{"compound": "GaSb", "space_group": "F-43m", "system": "in tension along [210], other stresses relaxed", "method": "DFT (r2SCAN)", "Ga-Sb bond length (most elongated bond of this type) under a tensile strain of 0% [Å]": 2.657, "Ga-Sb bond length (most elongated bond of this type) under a tensile strain of 1% [Å]": 2.665, "Ga-Sb bond length (most elongated bond of this type) under a tensile strain of 2.5% [Å]": 2.676, "Ga-Sb bond length (most elongated bond of this type) under a tensile strain of 5% [Å]": 2.698, "Ga-Sb bond length (most elongated bond of this type) under a tensile strain of 7.5% [Å]": 2.723, "Ga-Sb bond length (most elongated bond of this type) under a tensile strain of 10% [Å]": 2.751}